First-principles data

At the DFT-PBEsol level, Ag3Cu3Sn2 [Pm] (under biaxial strain of +3% in the (001) plane) shows a d_max from Sn to its first coordination shell of 3.075 Å and a lattice strain perpendicular to the (001) planes of -2.369 %.

According to DFT-PBE, Cu2CoSnSe4 (copper cobalt tin selenide) [C2] (under biaxial strain of +1% in the (001) plane) has a d_max from Sn to its first coordination shell of 2.649 Å and a lattice strain perpendicular to the (001) planes of -0.822 %.

According to DFT-PBEsol, HfSnO4 [Cmmm] (+2.4% uniaxial strain along [001]) has a d_max from Sn to its first coordination shell of 2.101 Å and a mean transverse normal strain of -0.791 %.

According to DFT-PBEsol, SnGeSb4Te8 [Cm] (-2.4% biaxial strain in the (001) plane) has a d_max from Sn to its first coordination shell of 3.306 Å and a lattice strain perpendicular to the (001) planes of 1.848 %.

According to DFT-PBE, Au4PbSnP4 [Amm2] (2 GPa) has a d_max from Sn to its first coordination shell of 3.294 Å and a ΔV/V0 of -2.345 %.

At the rev-vdW-DF2 level, Sn2SSe [Pmn21] (under biaxial strain of -1% in the (010) plane) shows a d_max from Sn to its first coordination shell of 2.801 Å and a lattice strain perpendicular to the (010) planes of 0.493 %.

According to DFT-r2SCAN, SnSi2Ge3 [Imm2] (-0.5% uniaxial strain along [001]) has a d_max from Sn to its first coordination shell of 2.642 Å and a mean transverse normal strain of 0.136 %.

According to DFT-PBEsol, SrSnS3 [Pnma] (+3% uniaxial strain along [100]) has a d_max from Sn to its first coordination shell of 2.625 Å and a mean transverse normal strain of -0.923 %.

According to DFT-PBEsol, Sn2GePb5 [Pmm2] (under biaxial strain of +2% in the (001) plane) has a d_max from Sn to its first coordination shell of 2.939 Å and a lattice strain perpendicular to the (001) planes of -2.603 %.

At the DFT-PBEsol level, BaSnO3 (barium metastannate) [Imma] (under uniaxial strain of +1.6% in the [001] direction) shows a d_max from Sn to its first coordination shell of 2.081 Å.

At the DFT-PBEsol level, SnHfSiO6 [P2] (at 4.5 GPa) shows a d_max from Sn to its first coordination shell of 1.915 Å and a ΔV/V0 of -6.629 %.

According to DFT-r2SCAN, alpha-SnCN2H5I3 [Amm2] (+1.5% uniaxial strain along [010]) has a d_max from Sn to its first coordination shell of 3.898 Å and a mean transverse normal strain of 0.393 %.